r2SCAN predicts that Ga incorporated on the Ge sublattice in tetragonal GeHfS (P4/nmm) (1-in-8 replacement) has a substitutional energy of -0.3 eV.
HSE06 gives a (100) slab of AlMn$_2$Si (~8 Å thick, indexed on the ordered crystal's axes, outermost Al replaced by In) (remark: doubtful) a work function of 4.1 eV.
PBEsol predicts that rhombohedral GaO$_2$Pd (R$\bar{3}$m) has a density of electronic states g(E) within roughly 0.2 eV on either side of the Fermi level of 0.121 states/eV per atom, a modulus of rigidity (Hill average) of 76.67 GPa, a modulus of elasticity (Hill average) of 202.4 GPa, an elastic tensor component C$_{11}$ of 275.9 GPa, an elastic tensor component C$_{12}$ of 110.7 GPa and an elastic tensor component C$_{13}$ of 103.2 GPa.
r2SCAN gives rhombohedral Co$_3$Cu$_3$Pt (R3m) a net magnetization of 0.8 μB/atom.